First-principles data

VOF2 (P1) by r2SCAN+U => B/G ratio 0.66, longitudinal sound velocity 5.09 km s⁻¹, shear-wave speed cs 3.60 km s⁻¹, mean acoustic wave velocity 3.90 km s⁻¹, θD 502 K, minimum lattice contribution to the thermal conductivity 1.3 W m⁻¹ K⁻¹
Ag4Au5Pd (P4/mmm) by DFT-r2SCAN (remark: metallic, and in good metals electrons carry most of the heat) => B/G ratio 4.98, longitudinal sound velocity 3.39 km s⁻¹, shear-wave speed cs 1.35 km s⁻¹, mean acoustic wave velocity 1.53 km s⁻¹, θD 177 K, minimum lattice contribution to the thermal conductivity 0.51 W m⁻¹ K⁻¹
germanium monoselenide (R3m) by DFT-r2SCAN => B/G ratio 1.48, longitudinal sound velocity 3.36 km s⁻¹, shear-wave speed cs 2.01 km s⁻¹, mean acoustic wave velocity 2.22 km s⁻¹, θD 230 K, minimum lattice contribution to the thermal conductivity 0.50 W m⁻¹ K⁻¹
CoNb2P (P2_1/m) by DFT-r2SCAN (remark: metallic, and in good metals electrons carry most of the heat) => B/G ratio 1.89, longitudinal sound velocity 6.96 km s⁻¹, shear-wave speed cs 3.88 km s⁻¹, mean acoustic wave velocity 4.32 km s⁻¹, θD 528 K, minimum lattice contribution to the thermal conductivity 1.4 W m⁻¹ K⁻¹
paramelaconite (Cu4O3) by DFT-r2SCAN => B/G ratio 6.05, longitudinal sound velocity 5.30 km s⁻¹, shear-wave speed cs 1.95 km s⁻¹, mean acoustic wave velocity 2.22 km s⁻¹, θD 290 K, minimum lattice contribution to the thermal conductivity 0.99 W m⁻¹ K⁻¹
AgSbSe (Pnma) by r2SCAN+rVV10 => B/G ratio 5.51, longitudinal sound velocity 3.13 km s⁻¹, shear-wave speed cs 1.19 km s⁻¹, mean acoustic wave velocity 1.36 km s⁻¹, θD 131 K, minimum lattice contribution to the thermal conductivity 0.33 W m⁻¹ K⁻¹
Ba5YSe6 (C2/m) by r2SCAN+rVV10 (remark: metallic, and in good metals electrons carry most of the heat) => B/G ratio 1.72, longitudinal sound velocity 3.96 km s⁻¹, shear-wave speed cs 2.27 km s⁻¹, mean acoustic wave velocity 2.52 km s⁻¹, θD 233 K, minimum lattice contribution to the thermal conductivity 0.46 W m⁻¹ K⁻¹
AuCHfTi2 (P4/mmm) by DFT-r2SCAN (remark: metallic, and in good metals electrons carry most of the heat) => B/G ratio 1.52, longitudinal sound velocity 5.71 km s⁻¹, shear-wave speed cs 3.38 km s⁻¹, mean acoustic wave velocity 3.74 km s⁻¹, θD 447 K, minimum lattice contribution to the thermal conductivity 1.1 W m⁻¹ K⁻¹
U(C2O4)2·2H2O (C2/c) by r2SCAN+rVV10 => B/G ratio 2.46, longitudinal sound velocity 4.01 km s⁻¹, shear-wave speed cs 2.06 km s⁻¹, mean acoustic wave velocity 2.30 km s⁻¹, θD 312 K, minimum lattice contribution to the thermal conductivity 0.94 W m⁻¹ K⁻¹
CoHfNbSi2 (C2/m) by DFT-r2SCAN (remark: metallic, and in good metals electrons carry most of the heat) => B/G ratio 1.64, longitudinal sound velocity 6.28 km s⁻¹, shear-wave speed cs 3.65 km s⁻¹, mean acoustic wave velocity 4.05 km s⁻¹, θD 491 K, minimum lattice contribution to the thermal conductivity 1.3 W m⁻¹ K⁻¹
SrLaMgRuO6 (Pc) by DFT-r2SCAN => B/G ratio 1.89, longitudinal sound velocity 6.46 km s⁻¹, shear-wave speed cs 3.60 km s⁻¹, mean acoustic wave velocity 4.01 km s⁻¹, θD 518 K, minimum lattice contribution to the thermal conductivity 1.4 W m⁻¹ K⁻¹
Cl4K2Ni (I4/mmm) by r2SCAN+U+rVV10 => B/G ratio 2.21, longitudinal sound velocity 4.28 km s⁻¹, shear-wave speed cs 2.27 km s⁻¹, mean acoustic wave velocity 2.54 km s⁻¹, θD 258 K, minimum lattice contribution to the thermal conductivity 0.57 W m⁻¹ K⁻¹
Sc2CuZn2 (C2/m) by DFT-r2SCAN (remark: metallic, and in good metals electrons carry most of the heat) => B/G ratio 3.54, longitudinal sound velocity 4.71 km s⁻¹, shear-wave speed cs 2.14 km s⁻¹, mean acoustic wave velocity 2.41 km s⁻¹, θD 276 K, minimum lattice contribution to the thermal conductivity 0.74 W m⁻¹ K⁻¹
Ag2CdGeS4 (Pmn2_1) by DFT-r2SCAN => B/G ratio 3.74, longitudinal sound velocity 4.09 km s⁻¹, shear-wave speed cs 1.81 km s⁻¹, mean acoustic wave velocity 2.05 km s⁻¹, θD 214 K, minimum lattice contribution to the thermal conductivity 0.53 W m⁻¹ K⁻¹
FeIr5Al6 (Cmmm) by DFT-r2SCAN (remark: metallic, and in good metals electrons carry most of the heat) => B/G ratio 1.67, longitudinal sound velocity 5.93 km s⁻¹, shear-wave speed cs 3.42 km s⁻¹, mean acoustic wave velocity 3.80 km s⁻¹, θD 480 K, minimum lattice contribution to the thermal conductivity 1.3 W m⁻¹ K⁻¹
La4O9Sr3 (Cc) by DFT-r2SCAN => B/G ratio 2.18, longitudinal sound velocity 5.11 km s⁻¹, shear-wave speed cs 2.73 km s⁻¹, mean acoustic wave velocity 3.05 km s⁻¹, θD 358 K, minimum lattice contribution to the thermal conductivity 0.91 W m⁻¹ K⁻¹